Calculations on the point defect In(Si) (site 1 of 2) in monoclinic LaYSiO₅ [Pc] (1 of 4 replaced) with MGGAC yield a net spin moment of the cell of 1 μB and a largest spin moment on one atom of 0.540 μB.
Calculations on a neutral Al vacancy (site 3 of 5) in GaAl5N6 [Amm2] (48-atom cell) with DFT-PBEsol (remark: doubtful: the moment doesn't fit the electron count, so bands are partly filled on this k-mesh) yield a net spin moment of the cell of 2.338 μB and a largest spin moment on one atom of 0.293 μB.
Calculations on the point defect Ta(V) in orthorhombic VAl₄O₇ [Cmcm] (1 of 4 replaced) with mBEEF (remark: doubtful: the run may have ended in a false, metastable or unconverged electronic or spin state) yield a net spin moment of the cell of 8 μB.
Calculations on the point defect V(Al)⁰ (site 2 of 2) in monoclinic In₃GaAl₂P₆ [Pm] (24-atom host supercell) with rMGGAC (remark: doubtful: the moment doesn't fit the electron count, so bands are partly filled on this k-mesh) yield a net spin moment of the cell of 0.775 μB and a largest spin moment on one atom of 0.321 μB.
Calculations on the point defect Hᵢ⁰ in tetragonal bismuth tungstate [P4₂/mnm] (36-atom host supercell) with HLE16 yield a net spin moment of the cell of 1 μB.
Calculations on Sn substituting for Sb in Ca2BiSbO6 [R-3] (1 in 4) with HLE17 (remark: doubtful) yield a net spin moment of the cell of 0.412 μB and a largest spin moment on one atom of 0.030 μB.
Calculations on V substituting for W in WPbO4 [P213] (1 in 4) with DFT-r2SCAN yield a net spin moment of the cell of 0.999 μB and a largest spin moment on one atom of 0.349 μB.
With DFT-PBEsol, we obtain for triclinic Rb₆Ag₃Cr₃Se₂Cl₁₆ [P1] (near pair) a net spin moment of the cell of 9 μB, a largest spin moment on one atom of 2.773 μB and an interaction energy of the pair (negative for attraction) of -1.142 eV.
With DFT-r2SCAN, we obtain for the point defect V(Cd)⁰ (site 1 of 4) in tetragonal Cd₇S₅Se₂ [I4̄m2] (28-atom host supercell) a net spin moment of the cell of 1.964 μB and a largest spin moment on one atom of 0.330 μB.
With DFT-r2SCAN, we obtain for a neutral Ag vacancy (11-fold site) in Ag5InF8 [I-4] (28-atom cell) a net spin moment of the cell of 1 μB and a largest spin moment on one atom of 0.461 μB.
Calculations on a neutral Ti vacancy in MgLu2TiO6 [P21/c] (40-atom cell) with DFT (LDA) yield a net spin moment of the cell of 4 μB and a largest spin moment on one atom of 0.462 μB.
Calculations on the point defect Cl(Se) in tetragonal CdInAlSe₄ [I4̄] (1 of 20 replaced) with DD-RSH-CAM (remark: doubtful) yield a net spin moment of the cell of 1 μB.
Calculations on a neutral Li interstitial in K3CrO8 [I-42m] (24-atom cell) with PBEsol+U yield a net spin moment of the cell of 2.999 μB and a largest spin moment on one atom of 2.218 μB.
Calculations on the point defect C(O) (site 2 of 4) in monoclinic CaGa₄O₇ [C2/c] (7.14% C doping) with LAK yield a net spin moment of the cell of 2 μB and a largest spin moment on one atom of 0.860 μB.
Calculations on a neutral Co interstitial in Ba2LaRuO6 [R-3] (30-atom cell) with r²SCAN+rVV10 (remark: not the ground state) yield a net spin moment of the cell of 8 μB and a largest spin moment on one atom of 1.554 μB.
With DFT-r2SCAN, we obtain for the point defect P(O) (site 6 of 8) in monoclinic Al₂TaNbO₈ [Cm] (4.17% P doping) a net spin moment of the cell of 1 μB and a largest spin moment on one atom of 0.319 μB.
Calculations on the point defect V(Be)⁰ (next to 2 S and 2 Se) in monoclinic Be₂Zn₃SSe₄ [Cm] (30-atom host supercell) with DD-r²SCANH (remark: doubtful) yield a net spin moment of the cell of 0.500 μB and a largest spin moment on one atom of 0.163 μB.
Calculations on the point defect V(I)⁰ (site 3 of 4) in monoclinic zirconium tetraiodide [C2/c] (40-atom host supercell) with DFT (LDA) yield a net spin moment of the cell of 0.999 μB and a largest spin moment on one atom of 0.360 μB.
With DFT-r2SCAN, we obtain for the point defect Te(P) in a sheet of RhPCl₂ (1 of 9 replaced) a net spin moment of the cell of 1 μB and a largest spin moment on one atom of 0.278 μB.
Calculations on Tl substituting for Hg in AgHg2BS4 [Pmn21] (1 in 8) with DFT-PBEsol yield a net spin moment of the cell of 0.926 μB and a largest spin moment on one atom of 0.153 μB.
With DFT-r2SCAN, we obtain for the point defect V(Li)⁰ in monoclinic LiMgFeO₃ [C2] (36-atom host supercell) a net spin moment of the cell of 1 μB and a largest spin moment on one atom of 3.972 μB.
With vdW-DF-cx, we obtain for Sb substituting for Te (site 6 of 7) in Mg2Cd5Te7 [R3m] (1 in 21) (remark: doubtful: the moment doesn't fit the electron count, so bands are partly filled on this k-mesh) a net spin moment of the cell of 0.554 μB and a largest spin moment on one atom of 0.169 μB.
Calculations on the point defect As(Se) (site 1 of 2) in monoclinic Ag₂Ga₂Se₃Po [C2] (1 of 12 replaced) with r²SCAN+D4 (remark: doubtful) yield a net spin moment of the cell of 0.333 μB and a largest spin moment on one atom of 0.083 μB.
Calculations on Nb substituting for Al in RuAl2 [I4/mmm] (1 in 18) with optPBE-vdW (remark: doubtful: the moment doesn't fit the electron count, so bands are partly filled on this k-mesh) yield a net spin moment of the cell of 0.917 μB and a largest spin moment on one atom of 0.182 μB.
Calculations on Ta substituting for V in VMo2S4 [P-1] (1 in 4) with DFT-HSE06 yield a net spin moment of the cell of 0.000 μB and a largest spin moment on one atom of 2.462 μB.
Calculations on the point defect Hᵢ⁰ in monoclinic silver bismuth tungstate [C2/m] (24-atom host supercell) with r²SCAN+D3(BJ) yield a net spin moment of the cell of 1 μB.
With rVV10, we obtain for a vanadium dopant on a Mo site in rhombohedral Nb₂Mo₂O₁₁ [R3̄m] (1 of 4 replaced) a net spin moment of the cell of 0.994 μB and a largest spin moment on one atom of 0.143 μB.
Calculations on a neutral P vacancy (site 2 of 8) in In3GaAl4P8 [Pm] (32-atom cell) with DFT-r2SCAN (remark: doubtful: the moment doesn't fit the electron count, so bands are partly filled on this k-mesh) yield a net spin moment of the cell of 0.780 μB and a largest spin moment on one atom of 0.100 μB.
With DFT (LDA), we obtain for Si substituting for O (site 3 of 3) in MoO3-II [P21/m] (1 in 24) (remark: doubtful) a net spin moment of the cell of 0.444 μB and a largest spin moment on one atom of 0.039 μB.
With mBEEF, we obtain for the point defect V(Cd)⁰ (next to 4 Te) in orthorhombic Cd₆STe₅ [C222] (24-atom host supercell) (remark: doubtful: the moment doesn't fit the electron count, so bands are partly filled on this k-mesh) a net spin moment of the cell of 1.222 μB and a largest spin moment on one atom of 0.156 μB.
Calculations on a neutral V vacancy in MgV2Cl6 [C2/m] (27-atom cell) with DFT-r2SCAN (remark: not the ground state) yield a net spin moment of the cell of 13 μB and a largest spin moment on one atom of 2.525 μB.
Calculations on the point defect V(I)⁰ (4-fold site) in orthorhombic Ba₄BiI₅ [Immm] (30-atom host supercell) with r²SCAN+D3(BJ)-ATM yield a net spin moment of the cell of 1 μB and a largest spin moment on one atom of 0.041 μB.